{"compound": "dicesium uranyl tetrachloride", "space_group": "C2/m, monoclinic", "system": "+1.5% biaxial strain in the (001) plane", "method": "GGA-PBEsol", "remark": "doubtful", "direction-averaged hole mass mh (harmonic mean) [m₀]": 7.757}
{"compound": "Bi2SbGaS6", "space_group": "R3m, rhombohedral", "system": "at 1.5 GPa", "method": "SevenNet-l3i5+D3(BJ) (machine-learned potential)", "cell volume per atom [Å^3/atom]": 22}
{"compound": "In6C3N2", "space_group": "R-3m, rhombohedral", "method": "MACE-MPA-0 (machine-learned potential)", "cell volume per atom [Å^3/atom]": 17}
{"compound": "Al2AgTe4", "space_group": "P-42m, tetragonal", "method": "LDA", "elastic stiffness coefficient c33 [GPa]": 53.17, "elastic stiffness coefficient c44 [GPa]": 16.96, "νH": 0.341, "aggregate compressional wave velocity VP [km/s]": 3.226, "transverse wave speed cT in a polycrystalline solid [km/s]": 1.585, "Debye temperature from elastic wave velocities [K]": 170.5}